DFT results

Crystal & Space group & Case & Functional & Result \\
\hline
Na3CuO2 & P42/mnm & - & r²SCAN & static permittivity 6.9 \\
CaPtGa & Pnma & - & r²SCAN & bulk modulus 92 GPa \\
wurtzite-stannite Cu2CdGeS4 & Pmn21 & - & HSE & lattice thermal conductivity in its best direction at 300 K by the Boltzmann equation in HSE06 5.07 W/(m K); rise in the lattice thermal conductivity in HSE06 at 300 K with one isotope of each element 1.01 % \\
BeZnSn2As4 & I-42m & - & HSE & theoretical least direct gap 0.94 eV; theoretical band gap with spin-orbit coupling 0.70 eV; density 5.35 g/cm³; energy above competing phases 4 meV/atom \\
(312) ordered Mg$_{0.2}$Zn$_{0.8}$Se surface & I$\bar{4}$ & - & r²SCAN & surface energy 0.45 J/m2 \\
ZrNa$_2$Se$_3$ & C2/m & - & Boltzmann equation in the hybrid HSE06 & share of the lattice thermal conductivity that is tunnelling between modes at 300 K by the Boltzmann equation in HSE06 18.05 %; ratio of the best direction's lattice thermal conductivity to the worst's at 300 K by the Boltzmann equation in HSE06 1.81; lattice thermal conductivity in its worst direction at 300 K by the Boltzmann equation in HSE06 0.88 W/(m K); mean width of the phonons, as a share of their frequency, at 300 K by the Boltzmann equation in HSE06 4.51 %; mean lattice thermal conductivity in HSE06 at 300 K 1.26 W/(m K) \\
Nb2V3Si4 & P21/c & (10-1) surface & r²SCAN & work function 3.96 eV \\
MnTlCsCl$_4$ & P4/nmm & - & r²SCAN+U & volume 30.4 Å³/atom \\
Cd$_3$Te$_2$S & Imm2 & - & r²SCAN & bulk modulus 46 GPa \\
Ir$_2$Ac$_5$O$_{12}$ & C2/m & - & r²SCAN with the gap of HSE06, with independent particles & film's extinction coefficient k at 365 nm 0.43; film's refractive index n at 365 nm 2.10 \\
NaCu3Te2 & R-3m & - & r²SCAN & net moment 0.00 μB/atom \\
Zn2GeSiN4 & P21 & - & HSE & energy of formation -0.56 eV/atom \\
La4Ge2As & I-42d & - & r²SCAN & net moment 0.00 μB/atom \\
Cu$_5$O$_{10}$P$_2$ & P$\bar{1}$ & - & r²SCAN+U & energy of formation -1.54 eV/atom \\
Ti$_3$AlKO$_8$ & Cm & - & r²SCAN & net moment 0.00 μB/atom \\
ordered TiGa$_{1.5}$Al$_{0.5}$ & Cmmm & - & r²SCAN & shear modulus 78 GPa; Young's modulus 192 GPa \\